First-principles data

According to HSE06-D3(BJ) on r2SCAN+rVV10 geometries, one N2 molecule on free-standing monolayer h-BN with a triangular nine-atom hole (six B and three N) whose 9 rim atoms each carry one H (in its physisorption well) has a computed band gap at Γ for a periodic sheet of 96 atoms of 4.64 eV.